First-principles data

low-density a-InGaZnO4 model with ρ = 5.53 g·cm⁻³, Ga atom (bonded to 4 O; 3.35 Å from the defect) at an O vacancy holding two H (charge 0; as two H on metals; the missing O was bonded to 1 Ga and 2 Zn; nearest metals Zn at 1.7 Å, Ga at 2.2 Å, Zn at 2.6 Å, Zn at 3.3 Å and Ga at 3.7 Å) by LAK on r2SCAN geometries (remark: such values missed their lab check; a learned potential made the glass; includes a lasting rearrangement of the glass) -> gallium-71 quadrupolar coupling C_Q -13.0 MHz
amorphous In-Ga-Zn oxide (In:Ga:Zn = 1:2:1), Ga atom (bonded to 4 O; 3.94 Å from the defect) at an O vacancy (charge +2; the missing O was bonded to 2 In and 1 Ga; nearest metals Ga at 2.0 Å, In at 2.0 Å, In at 2.9 Å, In at 3.4 Å and Ga at 3.5 Å) by HSE06 on r2SCAN geometries (remark: such values missed their lab check; a learned potential made the glass; includes a lasting rearrangement of the glass) -> gallium-71 quadrupolar coupling C_Q 7.0 MHz
a-Ga2O3, Ga atom (bonded to 5 O at 1.83 to 2.28 Å), no defects, quench #2 by r²SCAN (remark: such values missed their lab check; a learned potential made the glass) -> gallium-71 quadrupolar coupling C_Q -15.1 MHz, quadrupole asymmetry parameter η 0.80
amorphous oxide of In and Ga in the atomic ratio 1:1, Ga atom (bonded to 4 O; 3.43 Å from the defect) at an O vacancy holding two H (charge 0; as two H on metals; the missing O was bonded to 1 In and 2 Ga; nearest metals Ga at 1.9 Å, Ga at 2.0 Å, In at 2.2 Å, In at 3.5 Å and Ga at 3.7 Å) by r²SCAN (remark: such values missed their lab check; a learned potential made the glass) -> gallium-71 quadrupolar coupling C_Q -14.6 MHz, quadrupole asymmetry parameter η 0.77
amorphous In-Ga-Zn oxide (In:Ga:Zn = 1:3:2), Ga atom (bonded to 4 O; 3.91 Å from the defect) at interstitial H (charge -1; as H on metal; nearest metals Zn at 1.7 Å, Zn at 1.7 Å, Zn at 2.4 Å, Zn at 3.1 Å and In at 3.1 Å) by LAK on r2SCAN geometries (remark: such values missed their lab check; a learned potential made the glass; usually not the lowest form at this charge) -> gallium-71 quadrupolar coupling C_Q 16.1 MHz
amorphous 3:1:1 indium-gallium-zinc oxide, Ga atom (bonded to 4 O; to 5 O without the defect; 3.88 Å from the defect) at interstitial H (charge +1; as a hydroxyl; nearest metals In at 2.6 Å, Zn at 2.7 Å, In at 2.7 Å, Ga at 2.7 Å and In at 2.8 Å) by r²SCAN (remark: such values missed their lab check; a learned potential made the glass) -> gallium-71 quadrupolar coupling C_Q 20.0 MHz, quadrupole asymmetry parameter η 0.63
amorphous oxide of Ga and Zn in the atomic ratio 1:1, Ga atom (bonded to 4 O; 3.86 Å from the defect) at interstitial H (charge -1; as a hydroxyl; nearest metals Ga at 2.4 Å, Zn at 2.4 Å, Zn at 2.7 Å, Zn at 3.1 Å and Zn at 3.2 Å) by r²SCAN (remark: such values missed their lab check; a learned potential made the glass; metals trap two of the electrons, and in HSE06 such forms are almost never as stable as charge +1; includes a lasting rearrangement of the glass) -> gallium-71 quadrupolar coupling C_Q 13.0 MHz, quadrupole asymmetry parameter η 0.82
amorphous 2:1:2 indium-gallium-zinc oxide, Ga atom (bonded to 5 O; 3.41 Å from the defect) at interstitial H (charge -1; as H on metal; nearest metals Zn at 1.8 Å, In at 1.9 Å, Zn at 2.4 Å, In at 3.3 Å and Zn at 3.4 Å) by r²SCAN (remark: such values missed their lab check; a learned potential made the glass; usually not the lowest form at this charge) -> gallium-71 quadrupolar coupling C_Q 15.2 MHz, quadrupole asymmetry parameter η 0.71
amorphous oxide of In and Ga in the atomic ratio 1:2, Ga atom (with a share of the trapped electrons; neighbours O at 1.89, 1.90 and 1.95 Å; nearest metal In at 2.62 Å; 3.42 Å from the defect) at interstitial H (charge -1; as a hydroxyl; nearest metals Ga at 2.3 Å, Ga at 2.6 Å, Ga at 2.7 Å, In at 2.8 Å and Ga at 3.1 Å) by r²SCAN (remark: such values missed their lab check; a learned potential made the glass; metals trap two of the electrons, and in HSE06 such forms are almost never as stable as charge +1; includes a lasting rearrangement of the glass) -> gallium-71 quadrupolar coupling C_Q -27.6 MHz, quadrupole asymmetry parameter η 0.41
amorphous In-Ga oxide (In:Ga = 3:1), Ga atom (bonded to 5 O; 2.79 Å from the defect) at interstitial H (charge -1; as H on metal; nearest metals In at 1.8 Å, In at 1.9 Å, Ga at 2.8 Å, Ga at 3.2 Å and In at 3.5 Å) by HSE06 on r2SCAN geometries (remark: such values missed their lab check; a learned potential made the glass; usually not the lowest form at this charge) -> gallium-71 quadrupolar coupling C_Q -28.8 MHz
amorphous oxide of Ga and Zn in the atomic ratio 2:1, Ga atom (bonded to 5 O; 3.91 Å from the defect) at interstitial H (charge +1; as a hydroxyl; nearest metals Zn at 2.2 Å, Zn at 2.4 Å, Zn at 2.5 Å, Ga at 2.7 Å and Zn at 2.9 Å) by r²SCAN (remark: such values missed their lab check; a learned potential made the glass) -> gallium-71 quadrupolar coupling C_Q 10.1 MHz, quadrupole asymmetry parameter η 0.26
amorphous oxide of Ga and Zn in the atomic ratio 5:1, Ga atom (bonded to 4 O and 1 H; to 4 O without the defect; 2.18 Å from the defect) at interstitial H (charge -1; as H on metal; nearest metals Ga at 1.7 Å, Ga at 2.0 Å, Ga at 2.2 Å, Ga at 2.7 Å and Ga at 2.9 Å) by r²SCAN (remark: such values missed their lab check; a learned potential made the glass; usually not the lowest form at this charge) -> gallium-71 quadrupolar coupling C_Q -19.9 MHz, quadrupole asymmetry parameter η 0.37